{"compound": "C17H8Br2O3", "space_group": "C2/c", "method": "r²SCAN+rVV10", "electron occupation of the 4p subshell per bromine atom": 5.0, "band center ε_4p − E_VBM of occupied Br states [eV]": -2.32}
{"compound": "CaGe4O9", "space_group": "C2", "method": "r2SCAN", "electron effective mass [m_e]": 0.37}
{"compound": "Ca3 Pd1 Sr1", "space_group": "Pm", "method": "r2SCAN", "Sr-4d N(EF) per eV per Sr atom": 0.79, "Ca-3d N(EF) per eV per Ca atom": 0.54, "Pd-4d N(EF) per eV per Pd atom": 0.070}
{"compound": "In2 La1 Ni3", "space_group": "P-62m", "method": "r2SCAN", "cell volume per atom [Å^3/atom]": 18.0}
{"compound": "NaTiO(AsO4)", "space_group": "P21/c", "method": "r²SCAN + spin-orbit coupling", "valence-band spin splitting Δv [meV]": 0.00, "spin-splitting parameter α of the valence band [eV Å]": 0.00, "CB spin splitting [meV]": 0.00, "CB spin-splitting coefficient α [eV Å]": 0.00}
{"compound": "Bi1 Li1 S8 Y4", "space_group": "R3m", "method": "r²SCAN shifted to the HSE06 gap + spin-orbit coupling", "index of refraction at 589 nm for light polarized perpendicular to the c-axis": 2.57, "refractive index along the c axis at 589 nm": 2.62}
{"compound": "Al2 Ga1 P3", "space_group": "Cc", "method": "r2SCAN", "Pugh's ratio B/G": 1.68, "longitudinal sound velocity vL [km s⁻¹]": 7.41, "transverse acoustic velocity [km s⁻¹]": 4.27, "Debye-averaged speed of sound [km s⁻¹]": 4.74, "characteristic Debye temperature Θ [K]": 516, "minimum lattice thermal conductivity [W/(m K)]": 1.2}
{"compound": "C14H14N2", "space_group": "P-1", "method": "r²SCAN+rVV10", "effective electron mass at 2° to the [01−1] direction [m_e]": 1.6, "conduction-band effective mass 26° off the bc-plane normal [m_e]": 8.1, "effective electron mass at 17° to the [111] direction [m_e]": 14}